First-principles data

Ni3Ge(111) (Pm-3m) with a Ga(100) (Cmce) overlayer by r²SCAN+rVV10 → work of separation (WoS) 2.71 J m⁻², shortest interatomic distance across the interface 2.38 Å, work function difference (Ga minus Ni3Ge) -0.60 eV
AlF3(10−10) (rhombohedral trifluoride type) covered by Tl(0001) by r²SCAN+rVV10 (remark: this method failed a lab check: a work of adhesion's change between two substrates) → interfacial cleavage energy 0.17 J m⁻², work of adhesion (capped at twice the metal surface energy) 0.17 J m⁻², contact angle 130 °